Computed values

Within transition-state theory on PBEsol, a lone Ta adatom at a square-microfaceted A step on Pd(111) (remark: the same calculation in r2SCAN+rVV10 missed its lab check on barriers; the adatom is metastable, as it's lower once it enters or rearranges the surface; the prefactor is assumed, and may be tenfold off; only a scale, as the barrier is under 3 kT) is found to have an on-terrace surface-diffusion hopping rate per path at 250 °C of 2.2e+11 s⁻¹ and an on-terrace surface-diffusion hopping rate per path at 400 °C of 3.9e+11 s⁻¹.